Computed values

## BaCdSe2O6 (Pnma)
r²SCAN results
EFG tensor eigenvalue V_zz for Ba: -5.85 ×10²¹ V/m²
(V_xx − V_yy)/V_zz at the Ba site: 0.63
abs(C_Q) for Ba: 33.4 MHz
highest nuclear quadrupole resonance frequency of barium: 17.7 MHz
EFG tensor eigenvalue V_zz for Cd: 8.18 ×10²¹ V/m²
(V_xx − V_yy)/V_zz at the Cd site: 0.18

## GaFe6Ge (P4/mmm)
r²SCAN results
interband ε_2 at 3 eV: 13
interband ε_2 at 5 eV: 7.6